Calculations on ordered GaSb₀.₅P₀.₅ [I-42d] with Boltzmann equation in r²SCAN yield a relative coherence contribution to the lattice thermal conductivity at room temperature (BTE, r2SCAN) of 0.49 %, a r2SCAN Boltzmann-transport lattice thermal conductivity anisotropy (highest/lowest direction) at room temperature of 1.12, a lowest principal lattice thermal conductivity at room temperature from the phonon Boltzmann equation with r2SCAN force constants of 25.46 W/m-K, an average phonon broadening relative to mode frequency at room temperature from the BTE with the r2SCAN functional of 0.50 %, an orientation-averaged phonon thermal conductivity at room temperature from r²SCAN Boltzmann transport calculations of 27.49 W/m-K and an isotropically averaged lattice contribution to the thermal conductivity for a crystallite size of 20 nm at room temperature (DFT, r2SCAN) of 3.6 W/m-K.
Calculations on the NiPtRh₂O₆ (0001) surface [R3] with r²SCAN+U yield an E_surf of 1.42 J m-2.